DFT results

Formula & Symmetry & expt. & Method & Formation energy [eV per atom] \\
\hline
AlCuSi$_2$As$_4$ & P$\bar{4}$2m, #111 & - & r2SCAN+rVV10 & -0.20 \\
B$_4$As$_3$P & I$\bar{4}$2m, #121 & - & HSE06 & -0.20 \\
ReO3-type uranium trioxide & - & formation enthalpy = -290 kcal/mol (δ, 298 K, solution calorimetry) & r2SCANh & -3.28 \\
PbSi$_2$O$_5$ & P2$_1$/c, #14 & - & r2SCAN & -2.59 \\
HfSnN2 & R3m & - & r2SCAN & -0.78 \\
FeSn22SbO48 & Cmm2 & - & r2SCAN & -1.84 \\
K2SeS4 & P-1 & - & HSE06+D3 & -0.70 \\
orthorhombic calcium titanate & - & formation enthalpy = -1660.6 kJ/mol (orthorhombic perovskite, 298 K) & HSE06 & -3.27 \\
Zr6In4C3H2 & P3m1 & - & r2SCAN & -0.72 \\
Ca-Sn-Bi compound CaSn$_2$Bi & Cmcm, #63 & - & r2SCAN+rVV10 & -0.42 \\
barium tungsten sulfide BaWS$_4$ & I4$_1$/acd, #142 & - & r2SCAN & -1.30 \\
lithium cadmium aluminum sulfide LiCd$_2$AlS$_4$ & P2$_1$, #4 & - & r2SCAN+rVV10 & -1.08 \\